Calculated properties

GaS, sheet; PBE; E_vac − E_CBM: 3.93 eV